{"compound": "rutile hafnium oxide", "system": "biaxially strained by +2% in the (001) plane", "method": "LAK", "theoretical electronic band gap [eV]": 4.45, "measured": "unstrained HfO2 (phase not stated): band gap = 5.8 eV (approximate value)"}
{"compound": "ZrMoO5", "space_group": "I4mm", "system": "at 8 GPa", "method": "DFT (PBEsol)", "theoretical electronic band gap [eV]": 0.95}
{"compound": "SiSn", "space_group": "P6_3mc", "method": "HSE06@PBE", "theoretical electronic band gap [eV]": 0.96}
{"compound": "monoclinic Ni4B3", "system": "(100) biaxial strain, ε∥ = +3%, ε⊥ = 0", "method": "DFT (PBEsol)", "theoretical electronic band gap [eV]": 0.00}
{"compound": "SnGe3", "space_group": "P3m1", "method": "DFT (r2SCAN)", "theoretical electronic band gap [eV]": 0.00}
{"compound": "LaIr3Ge2", "space_group": "P6/mmm", "method": "DFT (PBEsol)", "theoretical electronic band gap [eV]": 0.00}
{"compound": "SnSi7", "space_group": "I-42m", "method": "GW (G0W0 from PBE)", "theoretical electronic band gap [eV]": 0.89}
{"compound": "Y2GeSiO7", "space_group": "Cm", "system": "-1.5% uniaxial strain along [001]", "method": "RPBE", "theoretical electronic band gap [eV]": 4.58}